First-principles data

With PBEsol, we obtain for a (0 1 3) slab of Ti4Al intermetallic [Imma] a surface energy σ of 2.07 J/m2. With r²SCAN, we obtain for the (103) surface of Ag2AlBSe4 [I-4] a surface energy σ of 0.40 J/m2. Calculations on the (110) surface of Tl2Mn2O7 [Fd-3m] with r²SCAN yield a surface energy σ of 1.16 J/m2. With r2SCAN+rVV10, we obtain for Mg4TeSe2S (2 0 1) [P-4m2] a surface energy σ of 0.70 J/m2.